[r2SCAN meta-GGA] ordered Hf₀.₅Zr₀.₅O₂ (space group Pc, monoclinic), lanthanum–carbon complex (La(Zr)–C(O)), an ordered alloy, in its lowest form at each charge (remark: not checked against measurements): relaxation volume (charge -1, Fermi level at the valence band top) = 16.4 Å³, relaxation volume (charge -1, Fermi level at the conduction band bottom) = 14.3 Å³, slope of the formation energy with tensile biaxial strain in the (001) plane (charge -1, Fermi level at the valence band top) = -197 meV/%, slope of the formation energy with tensile strain under uniaxial stress along [100] (charge -1, Fermi level at the valence band top) = -86 meV/%
[r2SCAN meta-GGA] substitutional K on the Ir site in amorphous Ir₄₅Ta₅₅, mean over sites (remark: a learned potential made the glass): Bader charge of K = 0.48 e, Bader volume of K = 12.8 Å³, magnetic moment of K = 0 μB, distance from K to its nearest atom = 2.69 Å
[TASK on r2SCAN+rVV10 geometries] 2H-WS2 (P63/mmc) with Sb on 1% of the S sites (3.7×10²⁰ cm⁻³), bulk layered crystal, periodic array of neutral dopants, at the undoped r2SCAN+rVV10 lattice, no spin-orbit coupling (remark: not checked against measurements): shift of the valence band edge on doping (aligned at the host's cores) = 0.049 eV, spectral weight kept by the valence band edge = 97 %, share of the valence band edge on Sb = 1.5 %, shift of the conduction band edge on doping (aligned at the host's cores) = 0.002 eV, spectral weight kept by the conduction band edge = 98 %, share of the conduction band edge on Sb = 0.3 %
[rev-vdW-DF2] solid MnSn(C12H26N2)(C5H5)(CO)2 (C12H26N2 has SMILES CC([N-]C(C)(C)C)C(C)[N-]C(C)(C)C), molecular crystal, space group P21/c, 4 formula units per primitive cell, an ordered model of a disordered crystal: density = 1.611 g/cm³, lattice constant along the unique axis = 17.808 Å
[r2SCAN+rVV10] an O vacancy near the interface of nitrided SiO2 on the polar faces of 4H-SiC, 0.4 Å into the amorphous SiO2 from interface 1, the Si face, (0001), of 4H-SiC against nitrided SiO2, total charge 0, reaction: Si-Si + NH3 → Si-NH2 + H-Si (remark: one path at one site in one model; an end point may not be fully relaxed; may include a change elsewhere in the stack; the path dips below its start; not checked against measurements): forward barrier = 0.63 eV, reaction energy (final less initial state) = -0.71 eV
[HSE06 hybrid DFT] zinc-blende CdS (space group F-43m), vanadium (V, which isn't a vacancy) on Cd's site (remark: this method missed its lab check on levels): zero phonon line (hole capture at charge 0) = 1.77 eV, relaxation energy (hole capture at charge 0) = 0.54 eV, mean phonon energy (hole capture at charge 0) = 33 meV, lower bound on the Huang Rhys factor (hole capture at charge 0) = 16.1, classical barrier to nonradiative capture (hole capture at charge 0) = 0.71 eV, emission peak if radiative (hole capture at charge 0) = 1.24 eV
[r2SCAN meta-GGA] a-In–Ga–Zn–O with cation ratio In:Ga:Zn = 5:1:6, In atom (with a share of the trapped electrons; neighbours O at 2.10, 2.14 and 2.22 Å; nearest metal In at 2.98 Å; 3.08 Å from the defect) at interstitial H (charge -1; as a hydroxyl; nearest metals In at 2.6 Å, In at 2.6 Å, In at 2.6 Å, Ga at 2.7 Å and Zn at 2.9 Å) (remark: a learned potential made the glass; it may ionize in a larger cell; metals trap two of the electrons, and in HSE06 such forms are almost never as stable as charge +1; includes a lasting rearrangement of the glass): gain of s electrons in the atom's sphere (relative to the same atom without the defect) = 0.17
[HSE06 hybrid DFT] quartz (silica) (space group P3₂21, trigonal), zirconium–sulfur complex (Zr(Si)–S(O)), charge +1, spin 1/2, about C1 symmetry, nucleus: O with 2 Si at 1.61 to 1.62 Å, 3.24 Å from the atom with the most spin: net p spin on the atom (in its PAW sphere) = 0.009 electrons
[r2SCAN ΔSCF on r2SCAN+rVV10 geometries] W(110) (clean surface), I atom (bonded to C, and to 2 W of the surface) of intact adsorbed EtI, coverage 0.88 per nm² (remark: not checked against measurements; at best metastable, as a reacted form is lower): core-level I 3d5/2 binding-energy shift (relative to I bonded to C in gaseous EtI, after adding the adsorbate-free surface's work function) = -0.61 eV, initial-state part of the I 3d5/2 shift (relative to I bonded to C in gaseous EtI, after adding the adsorbate-free surface's work function) = 2.63 eV, final-state (screening) part of the I 3d5/2 shift (relative to I bonded to C in gaseous EtI, after adding the adsorbate-free surface's work function) = -3.24 eV
[HSE06 ΔSCF on r2SCAN geometries] a-In–Ga–Zn–O with cation ratio In:Ga:Zn = 4:1:1, O atom (neighbours In at 2.12 Å (which has 6 O), In at 2.15 Å (4 O), In at 2.22 Å (6 O), In at 2.33 Å (5 O); 2.38 Å from the defect) at an O vacancy (charge 0; the missing O was bonded to 4 In; nearest metals In at 1.6 Å, In at 1.9 Å, In at 2.0 Å, In at 2.7 Å and In at 3.6 Å) (remark: not checked against measurements; a learned potential made the glass): core-level O 1s binding-energy shift (relative to its element's mean in the defect-free film) = -0.05 eV
[rev-vdW-DF2] atomic N adsorbed on Si-terminated NbSi₂(101̄2) precovered with 2.0 N per nm², 1.53 nm² cell (remark: the surface itself rearranges; the search may have missed a lower arrangement of the layer): net Bader charge on the adsorbate = -2.01 e, work function change on adsorption = 0.04 eV, highest harmonic wavenumber of the adsorbate = 721 cm-1
[r2SCAN meta-GGA] bixbyite dysprosium oxide, scandium replacing dysprosium, on the 8a site with 6 O neighbours at a mean 2.28 Å (remark: this charge state isn't settled): distance from the Sc atom to its nearest neighbour, O (charge +1) = 2.08 Å, displacement of the Sc atom from the lattice site (charge +1) = 0.13 Å
[r2SCAN+rVV10] Sb5 cluster adsorbed on clean ZrN(100), lowest heaped or upright form (remark: the program warned about an electronic state): shortest Sb-Sb distance within the cluster = 2.96 Å, shortest distance to a surface N atom = 2.89 Å, net Bader charge on the cluster = -1.88 e, net Hirshfeld spin moment on the cluster = 0.0 μB, adhesion energy against the free cluster frozen in this shape (positive if bound) = 7.35 eV
[ωB97X-D3(BJ)] the product complex of the gas-phase ligand exchange RhCl3 + GeH4 → RhHCl2 + GeH3Cl, singlet: Ge-Cl distance (bond that the reaction forms) = 2.19 Å, Ge-Cl Mayer bond order (bond that the reaction forms) = 0.84
[r2SCAN+rVV10//rev-vdW-DF2] SiH₃CH₃ on Si-terminated CoSi₂(111) with 3.4 acac nm⁻² preadsorbed, 1.49 nm² cell, acac: acetylacetonate (remark: the same calculation in rev-vdW-DF2 missed its lab check on clean surfaces; the surface itself rearranges; the layer has a lower arrangement that the search missed; the clean surface's cell may differ in width): change in adsorption energy from the clean surface (positive if weaker) = -0.69 eV
[PBEsol on r2SCAN+rVV10 geometries] Zr in place of Hf at the 180° domain wall on (110) in polar orthorhombic (Pca21) HfO2, with the tetragonal pattern reversed and the polar layers in register, charge 0, defect at (0, 0, 0) of the non-polar parent's cell, one defect per 73 Å² of wall (remark: not checked against measurements): binding energy to the wall (positive if they attract) = 0.000 eV, size of its energy difference between the two domains = 0.001 eV
[HSE06 hybrid DFT] monoclinic ZrO2 (space group P21/c), Al on Zr's site next to Cl on O's site, charge -1, spin 1/2, on the O site with 3 Zr at a mean 2.09 Å, about C1 symmetry, nucleus: Zr with 6 O at 2.11 to 2.29 Å and 1 Cl at 2.52 Å, with the most spin: net spin on the atom (in its Voronoi cell) = 0.357 electrons, net s spin on the atom (in its PAW sphere) = 0.029 electrons, net d spin on the atom (in its PAW sphere) = 0.263 electrons, net f spin on the atom (in its PAW sphere) = 0.001 electrons
[RPBE on r2SCAN geometries] AlSb (aluminum antimonide) (space group F4̄3m, cubic), Sb PKA, bonded to 4 Al, 144-atom cell at 0 K, kicked along [-0.08 -1 -0.75], 33° from pointing at a bonded neighbour, on a line that passes 0.7 Å from the Sb atom 4.3 Å ahead, one trajectory after a recoil of 24.8 eV (remark: not checked against measurements): energy stored in the relaxed damage = 3.17 eV
[DFT (PBEsol)] Hf₀.₅Zr₀.₅O₂ in the polar orthorhombic Pca2_1 structure with Ga replacing 3.12% and Sc replacing 3.12% of the cations, charge-balanced by vacancies on 1.56% of the O sites, stress-free, one quasi-random Hf15Zr15GaScO63 cell, single domain, axis 1 the long one and 3 along the polarization as counted from fluorite (remark: not checked against measurements): elastic constant C44 = 74 GPa, elastic constant C55 = 74 GPa, elastic constant C66 = 112 GPa
[PBEsol on HSE06 geometries] beta-gallium oxide (space group C2/m, monoclinic), mercury replacing gallium, charge 0, spin 1/2, on the Ga site with 6 O at a mean 2.00 Å, about C1 symmetry, nucleus: Ga with 6 O at 1.94 to 2.04 Å, 3.13 Å from the atom with the most spin: quadrupole coupling eQVzz/h of ⁶⁹Ga = -5.85 MHz, net spin on the atom (in its Voronoi cell) = 0.000 electrons
[ωB97M-V//r2SCAN+rVV10] MgCl₂(101̄4) facet, reaction Mg(SCH3)2* → Mg vacancy + Mg(SCH3)2(g) at a top Mg atom (originally bonded to 5 Cl), 1.56 nm² cell (remark: not checked against measurements): desorption energy of the etch product = 3.91 eV
[transition-state theory on HSE06-D3(BJ)//r2SCAN+rVV10] Ge(111), with one H on each top Ge atom, etch step (*Ge)Ge(OH)3 + H2O(g) → *GeH + Ge(OH)4(g) (H2O breaking the last Ge-Ge back bond; once the site has reacted with 2 H2O), 1.25 nm² cell (remark: r2SCAN+rVV10 missed its lab check on barriers): log10 of the rate of crossing the barrier in s⁻¹ (from the gas at 1 Torr, per free site, 25 °C) = -18.7, log10 of the rate of crossing the barrier in s⁻¹ (from the gas at 1 Torr, per free site, 250 °C) = -9.9, log10 of the rate of crossing the barrier in s⁻¹ (from the gas at 1 Torr, per free site, 600 °C) = -5.2, log10 of the rate constant of crossing the barrier in s⁻¹ (from the adsorbed state, 25 °C) = -15.1, log10 of the rate constant of crossing the barrier in s⁻¹ (from the adsorbed state, 250 °C) = -3.5, log10 of the rate constant of crossing the barrier in s⁻¹ (from the adsorbed state, 600 °C) = 2.6
[HSE06 hybrid DFT] alpha-beryllium oxide, vacancy-mediated sodium diffusion on the beryllium sublattice, path: the lowest for long-range travel within one plane, charge -3 (remark: the pair may not be bound; not checked against measurements): lowest principal value of the saddle's elastic dipole less the ground state's orientation average (positive if it expands the crystal) = -3.8 eV, middle principal value of the saddle's elastic dipole less the ground state's orientation average (positive if it expands the crystal) = 3.1 eV, highest principal value of the saddle's elastic dipole less the ground state's orientation average (positive if it expands the crystal) = 9.5 eV
[binary-encounter-Bethe (BEB) theory on G0W0 levels//ωB97X-D3(BJ)] gaseous WF5(NCO), name: pentafluoro(isocyanato)tungsten (remark: not checked against measurements): total electron-impact ionization cross section at 200 eV = 12.7 Å², total electron-impact ionization cross section at 500 eV = 8.36 Å², total electron-impact ionization cross section at 1000 eV = 5.31 Å²
[HSE06 hybrid DFT] interstitial O near the interface of amorphous SiO2 on amorphous InGaZnO4 (model 2), 1.1 Å into the amorphous SiO2 from interface 2, bonded to 1 In + 1 O at charge +1, bonded to 3 In at charge -2 (remark: one site in one model; the defect moves or rebonds away from this site): net spin moment (charge state -2) = 0.00 μB, length of the O atom's shortest bond, to In (charge state -2) = 2.035 Å, intrinsic atomic orbital (IAO) charge of the O atom (charge state -2) = -0.86 e
[HSE06 ΔSCF on r2SCAN+rVV10 geometries] clean GaN(101̄0) surface, surface Ga atom (bonded to 3 N, and to Cl of the adsorbate; 0.1 Å below the adsorbate-free surface's top heavy atom; one of 2 alike) beside intact adsorbed HfCl4, coverage 1.01 per nm² (remark: its lab check passed, but had no case like this): core-level Ga 2p3/2 binding-energy shift (relative to the substrate's own line) = 1.06 eV
[HSE06 hybrid DFT] sinoite (disilicon dinitride oxide), hydrogen–aluminum complex (Hᵢ–Al(Si)), in its lowest form at each charge (remark: the supercell may bias an open shell's anisotropy; not checked against measurements): lowest principal value of the elastic dipole (positive if it expands the crystal) (charge +1, Fermi level at the valence band top) = 0.8 eV, middle principal value of the elastic dipole (positive if it expands the crystal) (charge +1, Fermi level at the valence band top) = 1.9 eV, highest principal value of the elastic dipole (positive if it expands the crystal) (charge +1, Fermi level at the valence band top) = 4.5 eV
[r2SCAN meta-GGA] N at the O site near the GaN(0001) interface with Al₂O₃ on top, 1.1 Å into the amorphous Al2O3 from interface 2, the N face, (000-1), of GaN against Al2O3, at a site bonded to 3 Al (remark: one site in one model; the same calculation in HSE06 missed its lab check): transition level above valence band of GaN (0/-1) = 1.41 eV
[r2SCAN ΔSCF on r2SCAN+rVV10 geometries] Co(0001) (clean surface), C atom (bonded to 2 H and C, and to 2 Co of the surface; one of 2 alike) of intact adsorbed C2H4, coverage 1.19 per nm²: core-level C 1s binding energy (from the Fermi level, calibrated to one measured line) = 284.03 eV
[LC-ωPBE-D3(BJ)/SMD//B3LYP-D4] the aqueous cleavage of the Ge-O bond of GeH(SiH3)2-OH (a cluster model of SiGe) by HF with H3O⁺, 3 further explicit waters, etchant at 1 mol/L, its parts already together, associative path (remark: this method missed its lab check): Gibbs energy of the first transition state relative to the separated reactants (Ge-F forms and H transfer, 25 °C) = 10.1 kJ/mol, Gibbs energy of the intermediate relative to the separated reactants (adduct, 25 °C) = 7.1 kJ/mol, Gibbs energy of the product complex relative to the separated reactants (25 °C) = 10.0 kJ/mol
[PBEsol (partly with r2SCAN force constants) + T-matrix and Boltzmann transport] 4H-SiC (space group P63mc), interstitial Ta, 4H polytype, charge +3, no free-carrier scattering, 1e20 defects/cm³, averaged over directions (remark: the same calculation in r2SCAN missed its lab check on dopants that give free carriers; the defect's scattering is probably a little low; from a small supercell, whose images affect the defect strongly): lattice thermal conductivity at 300 K (with only the defect's force-constant change, as if it had no mass) = 194 W/(m K)
[ωB97X-D3(BJ)] gaseous Co(NH2)(cod), name: amido(1,5-cyclooctadiene)cobalt: Co-N distance = 1.847 Å, shortest Co-C distance (center to ligand) = 2.010 Å, longest Co-C distance (center to ligand) = 2.432 Å, N-Co-cod angle = 139 degrees